Computed values

Crystal & Space group & Case & Functional & net spin moment [μB per atom] \\
\hline
V₃GaC & No. 221 & constrained to the Ti₃GaC lattice & LDA (VWN) & 0.22 \\